First-principles data

Crystal, Symmetry, Case, Method, Remark, Result
monoclinic HfO2, -, "Sr at the Hf position neighboring Ta at the Hf position, charge -2, spin 1/2, about C1 symmetry, nucleus: O with 3 Hf at 2.06 to 2.33 Å and 1 Ta at 2.29 Å, 2.29 Å from the atom with the most spin", r2SCAN on HSE06 geometries, -, Voronoi spin population of the atom 0.037 electrons
sapphire (Al2O3), -, "Ag at the Al position, charge -1, spin 1/2, about C1 symmetry, nucleus: Ag with 6 O at 2.02 to 2.31 Å, part of the defect and with the most spin", DD-PBE0 on HSE06 geometries, -, Voronoi spin population of the atom 0.569 electrons
3C-SiC, F-43m, "Al on Si's site next to a vacancy of C, 3C polytype, charge 0, spin 1/2, about Cs symmetry, nucleus: Si with 4 C at 1.87 to 1.89 Å, 3.02 Å from the atom with the most spin, mean of 2 alike", DD-PBE0 on HSE06 geometries, -, Voronoi spin population of the atom 0.017 electrons
diamond-cubic Ge, Fd-3m, "Ga substitutional neighboring the vacancy, at the measured lattice, charge -2, spin 1/2, about Cs symmetry, nucleus: Ge with 4 Ge at 2.45 to 2.48 Å, 4.29 Å from the atom with the most spin, mean of 2 alike", DD-PBE0 on HSE06 geometries, probably depends on the cell's size; sensitive to the k-mesh, Voronoi spin population of the atom 0.019 electrons
zinc-blende GaAs, F-43m, "Ga on As's site next to S on As's site, charge 0, spin 1/2, about C1 symmetry, nucleus: Ga with 4 Ga at 2.37 to 2.52 Å, part of the defect and with the most spin", DFT-HSE06, sensitive to the k-mesh, Voronoi spin population of the atom 0.240 electrons; local p-channel spin population (PAW-sphere projection) 0.204 electrons; d contribution to the site's PAW-sphere spin magnetisation 0.012 electrons
diamond cubic Si, Fd-3m, "Au on Si's site next to Ge on Si's site, charge +1, spin 1, about Cs symmetry, nucleus: Si with 4 Si at 2.35 to 2.36 Å, 5.87 Å from the atom with the most spin", DFT-HSE06, the ground state is unsure, Voronoi spin population of the atom 0.025 electrons; atomic s spin population ρ_s (PAW sphere) 0.002 electrons; local p-channel spin population (PAW-sphere projection) 0.011 electrons; d contribution to the site's PAW-sphere spin magnetisation 0.001 electrons
rutile SnO2, P42/mnm, "Al on Sn's site next to Sb on Sn's site, charge +1, spin 1/2, about C1 symmetry, nucleus: Sn with 6 O at 2.03 to 2.22 Å, 2.22 Å from the atom with the most spin, the lower in isotropic coupling's size of 2 such", DD-PBE0 on HSE06 geometries, -, Voronoi spin population of the atom -0.006 electrons
ordered Hf0.5Zr0.5O2, Pc, "La at the Hf position neighboring Sc at the Hf position, polar orthorhombic phase, Hf and Zr in alternate (001) planes, charge -1, spin 1/2, about C1 symmetry, nucleus: Sc with 7 O at 2.06 to 2.31 Å, part of the defect, 2.1 Å from the atom with the most spin", r2SCAN on HSE06 geometries, this charge is never the stable one, Voronoi spin population of the atom -0.010 electrons
monoclinic ZrO2, -, "Cl at the O position neighboring Hf at the Zr position, charge 0, spin 1/2, on the O site with 3 Zr at a mean 2.09 Å, about C1 symmetry, nucleus: Cl with 1 Hf at 2.42 Å, 2 Zr at 2.44 to 2.59 Å and 3 O at 2.65 to 2.70 Å, part of the defect, 2.44 Å from the atom with the most spin", DD-PBE0 on HSE06 geometries, -, Voronoi spin population of the atom 0.014 electrons
ZrSiO4, I41/amd, "N on O's site next to a vacancy of O, charge 0, spin 1/2, about Cs symmetry, nucleus: Si with 2 O at 1.63 Å and 1 N at 1.64 Å, with the most spin", PBEsol on HSE06 geometries, this charge is never the stable one, Voronoi spin population of the atom 0.410 electrons
HfSiO4, I41/amd, "Al at the Si position neighboring Y at the Hf position, charge -1, spin 1/2, about Cs symmetry, nucleus: Al with 4 O at 1.70 to 1.79 Å, part of the defect, 1.79 Å from the atom with the most spin", r2SCAN on HSE06 geometries, -, Voronoi spin population of the atom -0.008 electrons
alpha-GaN, -, "Mo at the Ga position, charge +1, spin 1, about C3v symmetry, nucleus: Mo with 4 N at 1.97 to 2.02 Å, part of the defect and with the most spin", PBEsol on HSE06 geometries, -, Voronoi spin population of the atom 1.446 electrons